Calculated properties

Cu1 Pd1 Ti6 in Pm-3, No. 200 | PET-OMAD-S (machine-learned potential) | E<sub>form</sub> -0.21 eV per atom
Al5 Si1 in P-62m, No. 189 | revTPSS | E<sub>form</sub> 0.07 eV per atom
Au1 Br1 I3 Tl1 in Cc, No. 9 | DFT (r2SCAN) (remark: doubtful: it includes the strain energy of another functional's geometry) | E<sub>form</sub> -0.51 eV per atom
B1 In3 N3 P1 in Amm2, No. 38 | PBEsol+D3(BJ) (remark: doubtful: it includes the strain energy of another functional's geometry) | E<sub>form</sub> -0.10 eV per atom
Mg5 S1 Se2 Te2 in Cm, No. 8 | MS0 | E<sub>form</sub> -1.24 eV per atom
Ba2 Bi1 La1 O6 in Fm-3m, No. 225 | DFT (r2SCAN) | E<sub>form</sub> -2.57 eV per atom
Ti3Li in P4/mmm | DFT (PBEsol) | E<sub>form</sub> 0.16 eV per atom
PbHg3TeSe3 in Cm | DFT-LDA | E<sub>form</sub> -0.18 eV per atom
Co2 Ge1 P1 Sr1 in I4mm, No. 107 | r2SCAN+rVV10 | E<sub>form</sub> -0.62 eV per atom
Cu2 Ta1 in I4/mmm, No. 139 | DFT (r2SCAN) | E<sub>form</sub> 0.11 eV per atom
monoclinic Ga<sub>2</sub>O<sub>3</sub> | hybrid DFT (HSE06) (remark: doubtful: it includes the strain energy of another functional's geometry) | E<sub>form</sub> -1.96 eV per atom [experiment: formation enthalpy -1080 kJ/mol (298 K)]
PbCd3SSe3 in Pmm2 | PET-OMat-S (machine-learned potential) | E<sub>form</sub> -0.54 eV per atom
In1 Lu1 O7 Si2 in C2, No. 5 | DFT (PBEsol) | E<sub>form</sub> -2.79 eV per atom
Mg1 Pd5 in Cmmm, No. 65 | DFT (PBEsol) | E<sub>form</sub> -0.33 eV per atom
C2 Ge3 Si1 in Imm2, No. 44 | hybrid DFT (HSE06) | E<sub>form</sub> 0.89 eV per atom
Hf2 Mo3 Pt1 in R-3m, No. 166 | rev-vdW-DF2 | E<sub>form</sub> -0.39 eV per atom
Bi1 Br6 Cs1 Na2 in R3, No. 146 | PET-MAD-S 1.6 (machine-learned potential) | E<sub>form</sub> -1.58 eV per atom
Ca3 Cu2 Ga1 in P4/mmm, No. 123 | DFT (r2SCAN) | E<sub>form</sub> -0.15 eV per atom
Al4 Ca1 Rh1 Si2 in P4/mmm, No. 123 | SG4 | E<sub>form</sub> -0.53 eV per atom
CaZn3Au4 in P4/mmm | BEEF-vdW | E<sub>form</sub> -0.33 eV per atom
Cs1 Hg1 K1 Se2 in I-4m2, No. 119 | PBEsol+D3(BJ) | E<sub>form</sub> -0.75 eV per atom
Ba1 Ca1 in P6<sub>3</sub>/mmc, No. 194 | r2SCAN+SOC | E<sub>form</sub> 0.06 eV per atom
Hf1 O8 Sn1 Zr2 in P-42m, No. 111 | MACE-MPA-0 (machine-learned potential) | E<sub>form</sub> -3.09 eV per atom
Ti3Mo3PdAl in R3 | PET-MAD-S 1.6 (machine-learned potential) | E<sub>form</sub> -0.26 eV per atom